Computed values

GGA-PBEsol predicts that the (11-20) surface of Ti4C2GeSn in P-6m2 (4.7 Å film) has a surface energy of 2.40 J/m2.
DFT-LDA predicts that a (100) slab of SnPtO4 (tin platinum oxide) in Cmmm (6.5 Å thick film) (remark: doubtful: it includes the strain energy of another functional's geometry) has a surface energy of 1.59 J/m2.
HSE gives a Ga4Al2AsSb5(100) slab in C2 (19.2 Å thick film) a surface energy of 0.59 J/m2.
HSE gives the (110) surface of La3GaO in P4/mmm (10.7 Å film) (remark: doubtful: it includes the strain energy of another functional's geometry) a surface energy of 0.63 J/m2.
PET-OMAD-S (machine-learned potential) predicts that a (110) slab of Y-Sc-Ag-Zn compound YScAgZn in F-43m (9.8 Å thick film) has a surface energy of 1.06 J/m2.
DFT-LDA predicts that a (001) slab of Zr-Ti-Sn compound ZrTiSn in I4/mmm (7.8 Å thick film) (remark: doubtful: it includes the strain energy of another functional's geometry) has a surface energy of 1.48 J/m2.
GGA-PBEsol gives the (100) surface of Zr5NbC5 in C2/m (9.8 Å film) a surface energy of 3.75 J/m2.
r2SCAN+D3(BJ) gives a (001) slab of Mo-Ru-Al compound MoRu6Al5 in Immm (6.3 Å thick film) a surface energy of 2.85 J/m2.
MACE-MPA-0 (machine-learned potential) predicts that a (100) slab of Sc-Ru-Fe compound Sc4Ru3Fe in I4/mmm (11.2 Å thick film) has a surface energy of 1.67 J/m2.
PET-OMat-S (machine-learned potential) predicts that a (010) slab of YRuSi (yttrium ruthenium silicide) in Pnma (8.6 Å thick film) has a surface energy of 1.49 J/m2.
HSE gives a (001) slab of Ru-Rh compound RuRh4 in I4/m (5.7 Å thick film) (remark: doubtful: it includes the strain energy of another functional's geometry) a surface energy of 2.82 J/m2.
HSE gives a Ga5AlP4As2(010) slab in Cm (11.7 Å thick film) a surface energy of 0.73 J/m2.